Zr3AlSe (space group Cmcm)
functional: HSE06
E_f: -0.79 eV/atom

ordered Hf0.25Zr0.75Si2 (space group P-1, No. 2)
functional: PBEsol
E_f: -0.74 eV/atom